Simulation summary

Calculations on the reaction Si-H* + Si3H8 → Si-SiH2(SiH3)* + SiH4 on Si(110) slab with one H adsorbed on each Si atom of the top layer (1.25 nm² cell) with r²SCAN+rVV10 (remark: this method missed its lab check on barriers) yield a surface reaction barrier starting from the adsorbed state of 2.42 eV and an E_TS relative to the separated reactants of 2.09 eV.
With transition-state theory on rev-vdW-DF2//r²SCAN+rVV10, we obtain for the reaction Y(MeCp)3 → Y(MeCp)2* + MeCp* (Y(MeCp)3 = tris(methylcyclopentadienyl)yttrium) at a full inhibitor layer of butanethiol (bound by BuSH → C4H9S* + ½ H2; 5.6 per nm²) on clean TiN(100) (1.78 nm² cell, gas at 10 Pa) (remark: not checked against measurements; a structure isn't fully relaxed; a surface atom is drawn up, over an unknown barrier; from a constrained structure, not a true saddle; its electronic state is in doubt; the reference layer relaxed to a lower form; with estimated vibrations) a common logarithm of the forward reaction rate coefficient (per second, from the adsorbed state) at 250 °C of -68.5.
With rev-vdW-DF2//r²SCAN+rVV10, we obtain for the reaction Hf(NMe2)4 → Hf(NMe2)3* + NMe2* (Hf(NMe2)4 = tetrakis(dimethylamido)hafnium) at a full inhibitor layer of butylphosphonic acid (bound by BuPO3H2 → PC4H10O3* + H*; 3.8 per nm²) on bare C54 TiSi2(001) surface (1.57 nm² cell) (remark: not checked against measurements; from a constrained structure, not a true saddle; the slab has a lower form; the top may be a constrained point on the way into the layer) an E_TS relative to the separated reactants of 1.53 eV, a surface reaction barrier starting from the adsorbed state of 2.26 eV and a shift of the transition-state energy by the inhibitor, inhibited less uninhibited surface, each at its best site of 4.14 eV.
Calculations on the reaction Ru(EtCp)2 → C14H17Ru* + H* (by C-H scission; Ru(EtCp)2 = bis(ethylcyclopentadienyl)ruthenium) at a full inhibitor layer of (dimethylamino)trimethylsilane (bound by SiMe3(NMe2) → SiC5H14N* + ½ H2; 2.2 per nm²), less one molecule per cell, on clean Ru(10-10) (0.92 nm² cell) with optB88-vdW//r²SCAN+rVV10 (remark: not checked against measurements; crowded by its periodic images; its electronic state is in doubt; r2SCAN+rVV10's magnetism here may be an artefact) yield a surface reaction barrier starting from the adsorbed state of 0.88 eV.
With transition-state theory on rev-vdW-DF2//r²SCAN+rVV10, we obtain for the reaction RuO4 → RuO3* + O* at a full inhibitor layer of isopropanol (bound by iPrOH → C3H7O* + ½ H2; 3.4 per nm²) on clean Cu(111) (1.48 nm² cell, gas at 10 Pa) (remark: not checked against measurements; the inhibitors move aside, over an unknown barrier; the product can fall back, so it assumes a further step that takes 1 s; with estimated vibrations) a log10(net TOF / s⁻¹) at 150 °C, without competing reactions of -2.8, a log10(net TOF / s⁻¹) at 250 °C, without competing reactions of -2.1 and a log10(net TOF / s⁻¹) at 350 °C, without competing reactions of -1.7.
With transition-state theory on r²SCAN+rVV10, we obtain for the reaction O-H* + MoO2Cl2 → O-MoO2Cl* + HCl at a full inhibitor layer of (dimethylamino)dimethyl(3,3,3-trifluoropropyl)silane (bound by SiMe2(C2H4CF3)(NMe2) + H* → SiC5H10F3* + C2H7N; 2.1 per nm²) on amorphous SiO2 with 4.1 OH per nm² (1.45 nm² cell, gas at 10 Pa) (remark: not checked against measurements; an unconfirmed saddle; one patch of a glass that a learned potential made; the slab has a lower form; with estimated vibrations) an Arrhenius activation energy E_a with the adsorbed state as initial state, T = 400 °C of 0.77 eV, a base-10 logarithm of the Arrhenius A factor for reaction from the adsorbed precursor state in s⁻¹ at 400 °C of 11.6, a common logarithm of the forward reaction rate coefficient (per second, from the adsorbed state) at 400 °C of 5.9, a log10 of the backward rate constant (s⁻¹) at 400 °C of 11.7 and a log10 γ (γ = reaction probability per collision) at 400 °C of -7.6.
Calculations on the reaction Hf(MeCp)2Me2 → Hf(MeCp)Me2* + MeCp* (Hf(MeCp)2Me2 = dimethylbis(methylcyclopentadienyl)hafnium) at a full inhibitor layer of acetic acid (bound by AcOH → C2H3O2* + ½ H2; 7.4 per nm²) on clean W(110) (1.48 nm² cell) with optB88-vdW//r²SCAN+rVV10 (remark: not checked against measurements; a surface atom is drawn up, over an unknown barrier; from a constrained structure, not a true saddle; the inhibitors move aside, over an unknown barrier) yield an E_TS relative to the separated reactants of 8.87 eV.
With transition-state theory on ωB97M-V//r²SCAN+rVV10, we obtain for the reaction O-H* + HfCl4 → O-HfCl3* + HCl at a full inhibitor layer of FC6H4NH2 (bound by FC6H4NH2 + OH* → C6H5NF* + H2O; 3.3 per nm²), less one molecule per cell, on amorphous HfO2 with 6.7 OH per nm² (1.19 nm² cell, gas at 10 Pa) (remark: not checked against measurements; one patch of a glass that a learned potential made; with estimated vibrations) an Arrhenius activation energy E_a with the adsorbed state as initial state, T = 250 °C of 1.75 eV, a common logarithm of the forward reaction rate coefficient (per second, from the adsorbed state) at 250 °C of -3.8, a log10 of the backward rate constant (s⁻¹) at 250 °C of 8.1 and a log10 γ (γ = reaction probability per collision) at 250 °C of 0.0.
With rev-vdW-DF2//r²SCAN+rVV10, we obtain for the reaction Hf(MeCp)2Me2 → HfC13H17* + CH3* (Hf(MeCp)2Me2 = dimethylbis(methylcyclopentadienyl)hafnium) on amorphous MoO3 with an OH density of 4.1 nm⁻², as a model of native Mo oxide (1.46 nm² cell) (remark: r2SCAN+rVV10 missed its lab check on barriers; a higher saddle may lie on the way; a spin crossing wasn't calculated; its electronic state is in doubt; one patch of a glass that a learned potential made; the path was followed in a higher electronic state) a surface reaction barrier starting from the adsorbed state of 0.77 eV and an E_TS relative to the separated reactants of -0.03 eV.
Calculations on the reaction Ru(CO)3(C4H5)* + H2 → Ru(CO)2(C4H5)(H2)* + CO on wurtzite CoO(0001) with 5.7 bridging OH per nm² (a model of cobalt's native oxide), carrying the product of Ru(tmm)(CO)3 → C7H5O3Ru* + H* (by C-H scission, and then H2O leaves to the gas, taking the surface's OH with it) (1.40 nm² cell) with optB88-vdW//r²SCAN+rVV10 (remark: not checked against measurements; the precursor's own reaction is doubtful; this method nearly closes the oxide's gap) yield a reaction energy with the products still adsorbed, referenced to the separated reactants of 0.67 eV, an energy of the separated products relative to the separated reactants of 1.30 eV and a by-product desorption energy of 0.63 eV.
Calculations on the initial uptake of (cyclopentadienyl)tris(dimethylamido)hafnium with no inhibitor on Si(100)-(2×1), with one NH2 and one H on each dimer, and every NH2 on the same side of the row versus amorphous SiO2 with 4.1 OH per nm² (precursor at 10 Pa) with transition-state theory on r²SCAN+rVV10 (no better than guessing on published processes) (remark: this method missed its lab check on sticking probabilities; first steps on ideal surfaces, not a film's selectivity; one patch of a glass that a learned potential made; the slab has a lower form; this approach missed its lab check on selectivity) yield a lg[R(nitrided Si)/R(SiO2)], T = 150 °C of -6.3, a lg[R(nitrided Si)/R(SiO2)], T = 250 °C of -6.8 and a lg[R(nitrided Si)/R(SiO2)], T = 350 °C of -7.1.
Calculations on the reaction O-[C4H12NSi]* + Hf(NMe2)4 → O-Hf(NMe2)3* + [C4H12NSi]NMe2 (Hf(NMe2)4 = tetrakis(dimethylamido)hafnium) at a full inhibitor layer of bis(dimethylamino)dimethylsilane (bound by SiMe2(NMe2)2 + H* → SiC4H12N* + C2H7N; 1.9 per nm²) on disordered RuO2 adlayer on Ru(0001) with surface OH coverage of 3.8 per nm² (model of native RuOx on Ru) (1.57 nm² cell) with rev-vdW-DF2//r²SCAN+rVV10 (remark: not checked against measurements; from a constrained structure, not a true saddle; its electronic state is in doubt; one patch of a glass that a learned potential made) yield an E_TS relative to the separated reactants of 0.57 eV and a surface reaction barrier starting from the adsorbed state of 1.27 eV.
With optB88-vdW//r²SCAN+rVV10, we obtain for the reaction Ru(C6H6)(chd·H)* + H2 → RuH(C6H6)* + chd·H2 on amorphous Al2O3 with 7.2 OH per nm², carrying the product of O-H* + Ru(C6H6)(chd) → O-Ru(C6H6)(chd·H)* (1.11 nm² cell) (remark: not checked against measurements; a higher saddle may lie on the way; a lower path may exist; one patch of a glass that a learned potential made; the slab has a lower form) a surface reaction barrier starting from the adsorbed state of 0.69 eV and an E_TS relative to the separated reactants of 0.54 eV.
With optB88-vdW//r²SCAN+rVV10, we obtain for the reaction [C6H6N]* + MoO2Cl2 → Cl* + [C6H6N]MoO2Cl at a full inhibitor layer of aniline (bound by aniline + OH* → C6H6N* + H2O; 4.9 per nm²) on hydroxylated wurtzite ZnO(0001), with 5.6 bridging OH per nm² (1.44 nm² cell) (remark: not checked against measurements; in the adsorbed product the ligand only bridges to the surface; other bonds change too; the polar slab has an unscreened field) a reaction energy with the products still adsorbed, referenced to the separated reactants of -0.32 eV.
Calculations on H2O adsorbed on a full inhibitor layer of butyltrihydroxysilane (bound by Si(nBu)(OH)3 + NH2* → SiC4H11O3* + NH3; 3.4 per nm²) on a-Si3N4 with 4.3 NH2/nm² and 4.3 NH/nm² (1.16 nm² cell, gas at 10 Pa) with transition-state theory on optB88-vdW//r²SCAN+rVV10 (remark: r2SCAN+rVV10 missed its lab check on layers' densities and losses; one patch of a glass that a learned potential made; the slab has a lower form) yield a log10 θ_mol,eq (fractional, non-reactive) at 250 °C of -7.3.
Calculations on the reaction MoF6 → MoF4* + F* + F* at a full inhibitor layer of acetic acid (bound by AcOH → C2H3O* + O* + ½ H2; 3.9 per nm²) on clean Mo(110) (1.54 nm² cell) with r²SCAN+rVV10 (remark: not checked against measurements) yield a reaction energy with the products still adsorbed, referenced to the separated reactants of -2.13 eV.